Simulation summary

Task: estimate the r2SCAN meta-GGA result for interstitially incorporated Tl in amorphous Al2O3 (total cell charge +2, mean over cells of the lowest-energy site) (remark: a learned potential made the glass; charge or spin leaves the guest in some cells).
Answer: Bader charge of Tl 0.94 e and net magnetic moment (spin) 1 μ_B